First-principles data

1. ordered W0.5Mo0.5S1.5Te0.5 (space group Pm), nanosheet, 1 layer: PBE0@PBE calculated E_gap 2.77 eV
2. ordered Ta0.5Nb0.5C(110) (space group P4/mmm), 4.4 Å film: r2SCAN+rVV10 calculated E_gap 0.00 eV
3. ordered Mg0.8Zn0.2O (space group C2/m), substitutional As on the O site (As_O) (next to 5 Mg and 1 Zn), 1 in 15: PBEsol cell length a 10.10 Å, lattice parameter b 3.117 Å, lattice constant c 7.541 Å, mean dopant-site bond length (CN = 6) 2.392 Å, ΔV_atom/V_atom 8.472 %
4. Mo6PtAl (space group Pm-3): r²SCAN cell length a 4.972 Å
5. GdY5 (space group Pm): PBEsol cell length a 3.582 Å, lattice parameter b 5.624 Å, lattice constant c 9.473 Å, mass density 5.332 g cm⁻³, avg. NN distance r_NN 3.488 Å, mean interatomic distance between gadolinium and its 12 nearest neighbouring atoms 3.534 Å
6. ordered AlP0.25As0.75 (space group Cm), neutral missing As atom (v_As) (site 4 of 4), 32-atom cell: PBE (remark: doubtful) calculated maximum bandgap in the neighbourhood of the Fermi energy 0.615 eV
7. zinc-blende GaAs(110), 6.0 Å film: revTPSS EA 4.83 eV [experiment: electron affinity = 4.07 eV (single crystal, (110) face, photoelectric threshold minus gap)]
8. CaPbMo2O8 (space group I-4), substitutional Cl on the O site (Cl_O) (site 1 of 2), 3.12% Cl: r²SCAN cell length a 5.387 Å, lattice constant c 11.86 Å, average distance from the impurity site to its closest neighbour 2.389 Å, ΔV_atom/V_atom 2.465 %
9. Y2Se2HI (space group Pmm2), substitutional S on the Se site (S_Se) (10-fold site), 1 in 8: SevenNet-l3i5 (machine-learned potential) (remark: doubtful: it relaxed to a cell whose proportions differ from the given one's by over 8%) ΔE_sub -0.25 eV
10. KBi2 (space group Fd-3m), substitutional Y on the K site (Y_K), 1 in 8: LAK (remark: doubtful: the k-mesh, or the interpolation on it, may be too coarse) electronic density of states near the Fermi level (within about 0.4 eV) 0.378 states/eV per atom
11. GeSi2N4 (space group Cc), neutral missing N atom (v_N) (site 4 of 4), 28-atom cell, from the pure elements: PBE (remark: doubtful) E_form 3.93 eV
12. Mg3H4O5 (space group P-3m1), neutral missing H atom (v_H) (site 2 of 2), 48-atom cell, from the pure elements: rev-vdW-DF2 E_form 2.85 eV
13. Ru2FeSn (space group Fm-3m), (110) surface, 4.3 Å film: MACE-MPA-0 (machine-learned potential) surface energy per unit area 1.52 J m-2
14. CoNiSi4 (space group P4/mmm), neutral Co-on-Ni antisite, 24-atom cell: PBE electronic density of states near the Fermi level (within about 0.4 eV) 0.223 states/eV per atom
15. ordered TlGaSe0.5Te0.5S (space group Pma2): PET-OMAD-S (machine-learned potential) mean atomic volume 25.5 A^3/atom
16. ordered Hf0.25Zr0.25Ti0.5W2 (space group P3m1), neutral missing Ti atom (v_Ti) (next to 3 Ti, 12 W and 1 Zr), 36-atom cell, from the pure elements: PET-MAD-S 1.6 (machine-learned potential) E_form 5.79 eV
17. WIr, film, in (100) orientation,, about 11 Å thick: PBEsol cell length a 2.761 Å, lattice parameter b 4.811 Å, avg. NN distance r_NN 2.655 Å, distance between the outermost atomic planes 8.778 Å
18. Ga3Al2Sb5 (space group R3m): AM05 (remark: doubtful: the gap is so narrow that the bands may be crossed or inverted) calculated lowest direct bandgap 0.146 eV [experiment: Al0.4Ga0.6Sb (alloy, F-43m): band gap = 1.16 eV (300 K, cast ingot, p-type 8.6e17 to 2.8e18 cm-3, optical)]
19. Hf2TiCN2 (space group P3m1), substitutional Se on the C site (Se_C), 1 in 4: r²SCAN cell length a 3.232 Å, lattice constant c 7.801 Å, mean dopant-site bond length (CN = 6) 2.471 Å, ΔV_atom/V_atom 5.059 %
20. ordered ZnSe0.5Te0.5 (space group P-4m2), substitutional Sb on the Te site (Sb_Te), 1 in 8: PBEsol cell length a 4.138 Å, lattice constant c 5.859 Å, mean dopant-site bond length (CN = 4) 2.553 Å, ΔV_atom/V_atom -0.182 %
21. ScCdInO4 (space group R3m), neutral antisite Sc on the Cd sublattice (Sc_Cd), 49-atom cell, from the pure elements: r²SCAN E_form -5.38 eV
22. W3Ge2Si4(100) (space group C2/m), 17.8 Å film: PBE work function 4.64 eV
23. rock-salt SnTe (space group Fm-3m): LDA (remark: doubtful: it includes the strain energy of another functional's geometry) E_f -0.28 eV per atom [experiment: formation enthalpy = -60.7 kJ/mol (298 K)]
24. Sc2Ni2In(100) (space group P4/mbm), 7.1 Å film: PET-OMat-S (machine-learned potential) surface energy per unit area 1.38 J m-2